Within DD-RSH-CAM, As on Zn's site in MgZn3Se4 [P-43m] (an ordered alloy) is found to have a d_NN(As–Se) at q = +3 of 2.35 angstrom, a Δr(As) from the lattice site, q = +3 of 0.03 angstrom, a d_NN(As–Se) at q = +2 of 2.48 angstrom, a Δr(As) from the lattice site, q = +2 of 0.00 angstrom, a d_NN(As–Se) at q = +1 of 2.58 angstrom and a Δr(As) from the lattice site, q = +1 of 0.01 angstrom.